Simulation summary

## reaction Ir(MeCp)(chd)* → Ir(cyclo[CH2CHCHCHCHCH])(MeCp)* + H* on Ir(111) precovered with 5.6 CO per nm², 1.61 nm² cell, chd: 1,3-cyclohexadiene
r2SCAN+rVV10//rev-vdW-DF2 results
remark: the same calculation in rev-vdW-DF2 missed its lab check on clean surfaces' barriers; includes a transfer of charge that depends on the cell, and is probably overstated
activation barrier from the adsorbed reactant: 0.06 eV

## amorphous phase of Zn2SiO4, reaction Zn-O + H2 → Zn-H + H-O of one molecule with one Zn-O bond, at one 3.36 Å bond picked for a low transition state, with the attacked Zn bonded to 3 O, and the leaving O to 1 Si and 2 Zn at angles of 65°, 113° and 139° to the bond, in the product
r2SCAN+rVV10 results
remark: a learned potential made the glass; other bonds change too; reducing the cations instead may be far more favourable; the attacked bond doesn't fully break
distance from the attacked Zn to the leaving O: 2.96 Å
distance from the attacked Zn to the molecule's attacking H: 1.70 Å
distance from the molecule's attacking H to the transferred H: 2.46 Å
distance from the leaving O to the transferred H: 1.03 Å

## amorphous phase of In-Ga-Zn-O with 3:2:1 cation stoichiometry, O atom (bonded to 1 In, 1 Ga and 1 Zn at 1.83 to 2.25 Å), defect-free, melt-quenched sample 4
r2SCAN with semicore states results
remark: such values missed their lab check; a learned potential made the glass
quadrupole coupling C_Q of ¹⁷O: 5.21 MHz

## indium gallium oxide (amorphous, 1 In per 5 Ga), O atom (neighbours Ga at 1.84 Å (which has 4 O), Ga at 1.86 Å (5 O), Ga at 1.93 Å (4 O); 2.46 Å from the defect) at an O vacancy with two H 3.9 and 4.1 Å away (charge 0; as two H on metals; the missing O was bonded to 3 Ga; the metals nearest to the vacant site are Ga at 2.1 Å, Ga at 2.1 Å, Ga at 2.8 Å, Ga at 2.9 Å and Ga at 2.9 Å)
r2SCAN meta-GGA results
remark: not checked against measurements; a learned potential made the glass; includes a lasting rearrangement of the glass; with the core hole its sign may differ
initial-state O 1s binding-energy shift (relative to its element's mean in the defect-free film): -0.35 eV
initial-state O 1s binding-energy shift (relative to the same atom without the defect): -1.07 eV

## the aqueous cleavage of the Ge-Ge bond of Ge(OH)3-GeH3 (a cluster model of germanium) by water (helped by H3PO4), 3 further explicit waters, etchant at 1 mol/L, associative path
PBE0-D3(BJ)/SMD//B3LYP-D4 results
remark: this method missed its lab check; in ωB97M-V/SMD it lies below a neighboring minimum, so is no barrier from that side
Gibbs energy of the first transition state relative to the separated reactants (Ge-O forms and H transfer, 25 °C): 38.1 kJ/mol
Gibbs energy of the fourth transition state relative to the separated reactants (Ge-Ge breaks and H transfer, 25 °C): 153.9 kJ/mol
Gibbs energy of the fifth transition state relative to the separated reactants (2 H transfers, 25 °C): 143.1 kJ/mol

## o-Hf0.5Zr0.5O2 layer with a TiN(111) electrode on each side, O atom (bonded to 2 Hf at 2.06 to 2.24 Å and 2 Zr at 2.19 to 2.25 Å; 3.3 Å from the defect's centre; 4.1 Å into the orthorhombic Hf0.5Zr0.5O2 from the electrode's outer plane that the polarization points towards) at interstitial O (1.4 Å outside the electrode's outer plane that the polarization points towards) in a stack
r2SCAN meta-GGA results
remark: one small model of the interface; the stack's own moments are left out
Bader charge of O (ground state): -1.41 e

## the reaction iPr-dad* → 2 CH3CH(CH3)NCH* on Al-terminated NiAl(100), iPr-dad: 1,4-diisopropyl-1,4-diazabutadiene
rev-vdW-DF2 results
C-C distance in the transition state (breaking bond): 2.03 Å
magnitude of the transition state's imaginary frequency (rigid slab): 344 cm-1
net Bader charge on the adsorbate in the transition state: -2.55 e
zero-point correction to the forward barrier: -0.04 eV

## amorphous In-Ga oxide (In:Ga = 1:1), O atom (bonded to 3 Ga; 2.49 Å from the defect) at interstitial H (charge -1; as H on metal; nearest metals In at 1.8 Å, In at 2.2 Å, In at 2.5 Å, Ga at 3.0 Å and Ga at 3.2 Å)
r2SCAN meta-GGA results
remark: not checked against measurements; a learned potential made the glass; usually not the lowest form at this charge; without the cell's charged background, about 0.2 eV higher per unit of positive charge; with the core hole its sign may differ
initial-state O 1s binding-energy shift (relative to its element's mean in the defect-free film): -0.01 eV
initial-state O 1s binding-energy shift (relative to the same atom without the defect): -0.17 eV

## Si2H6* + Br* → SiH3SiH2* + HBr* step on Si-terminated Mo3Si(110) bearing a Br precoverage of 7.4 atoms per nm², slab area 1.35 × 10⁻¹⁴ cm² per cell
r2SCAN+rVV10//rev-vdW-DF2 results
remark: the same calculation in rev-vdW-DF2 missed its lab check on clean surfaces' barriers; the layer rearranges into a higher form than its reference, and a lower one may exist; an adsorbed state may be short-lived; the barrier may be too low, as DFT didn't follow the whole path
reverse activation barrier from the separately adsorbed products: 1.16 eV

## hydroxylated α-cristobalite SiO2(101) (single silanols, 4.9 OH/nm²), band of the O-H stretch of hydrogen-bonded OH bonded to Hf and Si (one mode per cell) at the reacting site before the step O-HfCl3* + H2O2 → O-HfCl2(OOH)* + HCl (earlier: HfCl4 binds at O-H and loses Cl as HCl), computational cell 1.6 nm² in area
r2SCAN+rVV10 results
mean length of the stretching bonds: 0.978 Å
Cartesian force constant between the bond's two atoms (along the bond): 42.9 eV/Å²
hydrogen-bond length from H to O: 2.15 Å

## the reactant complex of the gas-phase oxidative addition Ru(CO)3 + SiHCl3 → RuH(SiCl3)(CO)3, singlet
ωB97X-V results
Si-H distance (bond that the reaction breaks): 1.46 Å
Si-H Mayer bond order (bond that the reaction breaks): 0.95
Ru-Si distance (bond that the reaction forms): 3.07 Å
Ru-Si Mayer bond order (bond that the reaction forms): 0.09
Ru-H distance (bond that the reaction forms): 3.44 Å
Ru-H Mayer bond order (bond that the reaction forms): 0.00

## indium gallium oxide (amorphous, 2 In per 1 Ga), O atom (bonded to 4 In; 2.36 Å from the defect) at interstitial H (charge -1; as a hydroxyl; nearest metals In at 2.4 Å, In at 2.5 Å, In at 2.5 Å, In at 2.9 Å and Ga at 3.2 Å)
r2SCAN meta-GGA results
remark: not checked against measurements; a learned potential made the glass; it may ionize in a larger cell; metals trap two of the electrons, and in HSE06 such forms are almost never as stable as charge +1; includes a lasting rearrangement of the glass; without the cell's charged background, about 0.2 eV higher per unit of positive charge; with the core hole its sign may differ
initial-state O 1s binding-energy shift (relative to its element's mean in the defect-free film): -0.04 eV
initial-state O 1s binding-energy shift (relative to the same atom without the defect): -0.09 eV

## gallium zinc oxide (amorphous, 1 Ga per 2 Zn), metal with a share of the trapped electrons at an O vacancy holding one H (charge -1; with two electrons trapped on metals)
HSE06 on r2SCAN geometries results
remark: such values missed their lab check; a learned potential made the glass; some sites may ionize in a larger cell; some sites include a lasting rearrangement of the glass; most sites are probably less stable than at charge +1
size of the quadrupole coupling C_Q of ⁶⁷Zn (mean over 25 sites where that is Zn): 25.6 MHz
size of the quadrupole coupling C_Q of ⁶⁷Zn (lowest of 25 sites where that is Zn): 12.0 MHz
size of the quadrupole coupling C_Q of ⁶⁷Zn (highest of 25 sites where that is Zn): 44.8 MHz
scatter (1σ) of the size of the quadrupole coupling C_Q of ⁶⁷Zn (over 25 sites where that is Zn): 8.9 MHz
size of the quadrupole coupling C_Q of ⁶⁷Zn (mean over the 3 sites where it's bonded to 2 O): 42.4 MHz
size of the quadrupole coupling C_Q of ⁶⁷Zn (mean over the 21 sites where it's bonded to 3 O): 23.2 MHz

## one H atom on free-standing monolayer h-BN with a six-atom hole (one ring) whose 6 rim atoms each carry one H
r2SCAN+rVV10 results
remark: not checked against measurements; roughly relaxed, and needn't be a minimum or a saddle
energy relative to the free atom (held at the neck of the widest channel): 0.05 eV

## an As vacancy with added NH near the interface of Al2O3 on As-terminated In0.5Ga0.5As(001), 1.1 Å into the In0.5Ga0.5As from interface 1, the upper As-terminated (001) face of In0.5Ga0.5As against Al2O3
r2SCAN meta-GGA results
remark: one site in one model; this method missed its lab check
N-H bond length (charge state +1): 1.027 Å
harmonic N-H stretch wavenumber (charge state +1): 3362 cm-1
anharmonic N-H stretch wavenumber (charge state +1): 3210 cm-1
harmonic N-D stretch wavenumber (charge state +1): 2457 cm-1
anharmonic N-D stretch wavenumber (charge state +1): 2375 cm-1

## ferroelectric Pca2_1 Hf0.5Zr0.5O2(001) film sandwiched between W(110) electrodes under short-circuit conditions, 8 cation planes thick, ordered alloy, bcc W strained to fit the film, abrupt single-domain model, polarization counted from cubic fluorite, with Ta in place of all the outermost cations and 1/2 O added for each outermost cation at its top interface, at the bottom electrode
PBEsol on r2SCAN+rVV10 geometries results
remark: the same calculation in r2SCAN+rVV10 missed its lab check; includes any change in the interface's bonding
change in the electron barrier on polarization switching (pointing away from the electrode minus toward it): -0.48 eV

## breaking of the silicon-hydrogen bond in Si(SiH3)(SnH3)(OH)-H (a molecular model of SiGeSn) by the F⁻ ion in water, plus 3 explicit H2O, etchant conc. 1 M, proceeding associatively
ωB97M-V/SMD//B3LYP-D4 results
remark: this method missed its lab check
Gibbs energy barrier at 25 °C (largest rise from the reactants or any minimum reached first): 88.1 kJ/mol
log10 of the Eyring rate per bond in s⁻¹ (25 °C, 1 mol/L of etchant): -2.6
log10 of the second-order Eyring rate constant per bond in L mol⁻¹ s⁻¹ (25 °C, dilute limit): -2.6

## hydrogen-terminated germanium (111) with one Ge-H bond per top-layer atom, etch step (*Ge)3GeH + MeOH(g) → (*Ge)3Ge(OCH3) + H2(g) (MeOH replacing H), simulation box with 1.25 nm² in-plane area
transition-state theory on rev-vdW-DF2//r2SCAN+rVV10 results
remark: r2SCAN+rVV10 missed its lab check on barriers
log10 of the rate of crossing the barrier in s⁻¹ (from the gas at 1 Torr, per free site, 25 °C): -18.9
log10 of the rate of crossing the barrier in s⁻¹ (from the gas at 1 Torr, per free site, 250 °C): -10.0
log10 of the rate of crossing the barrier in s⁻¹ (from the gas at 1 Torr, per free site, 600 °C): -5.0
log10 of the rate constant of crossing the barrier in s⁻¹ (from the adsorbed state, 25 °C): -11.5
log10 of the rate constant of crossing the barrier in s⁻¹ (from the adsorbed state, 250 °C): -1.7

## reaction Cu(P(CH3)3)(Cp)* → Cu(Cp)* + P(CH3)3* on Al-terminated θ-CuAl2(001) precovered with 6.0 C2H5 per nm², slab area 1.83 × 10⁻¹⁴ cm² per cell
RPBE//rev-vdW-DF2 results
remark: the surface itself rearranges; the layer rearranges into a higher form than its reference, and a lower one may exist; the search may have missed a lower arrangement of the layer; getting through the layer probably has a higher barrier
energy of the transition state relative to the gas-phase reactant: 3.61 eV

## rutile tin(IV) oxide [P4_2/mnm, no. 136], Zn_{Sn}-F_{O} associate, charge 0, spin 1/2, about Cs symmetry, nucleus: Zn with 4 O at 1.97 to 2.08 Å, part of the defect, 2.3 Å from the atom with the most spin
DD-PBE0 on HSE06 geometries results
quadrupole coupling eQVzz/h of ⁶⁷Zn: 22.6 MHz
net spin on the atom (in its Voronoi cell): -0.004 electrons

## interstitial H near the interface of GeO2 on Ge(111), 5.8 Å into the amorphous GeO2 from interface 1, bonded to 1 O at charge +1, bonded to 1 O at charge -1
r2SCAN meta-GGA results
remark: one site in one model; a metastable level in HSE06; includes a wider rearrangement of the stack; the H stays a proton, with its electrons on the stack's own atoms; the same calculation in HSE06 missed its lab check
transition level above valence band of Ge (0/-1): 0.11 eV

## tetragonal strontium titanium trioxide, Os_{Ti}, charge -1, spin 1/2, about C4h symmetry, nucleus: Ti with 6 O at 1.85 to 2.02 Å, 3.87 Å from the atom with the most spin, mean of 2 alike
DD-PBE0 on HSE06 geometries results
remark: some of the distortion may be the host's own
net spin on the atom (in its Voronoi cell): -0.021 electrons

## cubic diamond (carbon), Ni_{C}, charge -1, spin 3/2, about Td symmetry, nucleus: C with 4 C at 1.50 to 1.55 Å, 2.56 Å from the atom with the most spin, mean of 12 alike
r2SCAN on HSE06 geometries results
remark: in a test radical the isotropic part was over 25% off the all-electron value
isotropic ¹³C hyperfine coupling a: -1.46 MHz
axial ¹³C hyperfine coupling b (A∥ = a + 2b): 0.85 MHz

## β-Si3N4(0001) functionalized with 6.0 NH2 and 6.0 NH per square nanometer, reaction Al-N-H* + TaCl5 → Al-N-TaCl4* + HCl (next cycle's ligand exchange; following N-H* + AlMe3 → N-AlMe2* + CH4 and then N-AlMe2* + NH3 → N-AlMe(NH2)* + CH4 and then N-AlMe(NH2)* + NH3 → N-Al(NH2)2* + CH4; the grafted Al is bonded to one N and two NH2 of the surface), simulation box cross-sectional area: 1.50 nm2
HSE06-D3(BJ)//r2SCAN+rVV10 results
remark: not checked against measurements
reaction energy (from the separated reactants to the separated products): -1.56 eV
reaction energy (from the separated reactants to the separated products, at the best site found): -1.78 eV
reaction energy (from the separated reactants to the adsorbed products, before desorption): -2.00 eV
desorption energy of the gaseous product: 0.44 eV